DFT results

Compound	Case	Functional	Result
Al_4/graphene	lowest flat-lying form	r2SCAN+rVV10	shortest Al-Al distance within the cluster 2.54 Å; shortest distance to a surface C atom 3.71 Å; net Bader charge on the cluster 0.08 e; net Hirshfeld spin moment on the cluster 2.0 μB; adhesion energy against the free cluster frozen in this shape (positive if bound) 0.47 eV
a 5-atom Al cluster on bare TiN(100)	lowest heaped or upright form	r2SCAN+rVV10	shortest Al-Al distance within the cluster 2.65 Å; shortest distance to a surface N atom 1.95 Å; net Bader charge on the cluster 1.57 e; net Hirshfeld spin moment on the cluster 0.0 μB; adhesion energy against the free cluster frozen in this shape (positive if bound) 7.91 eV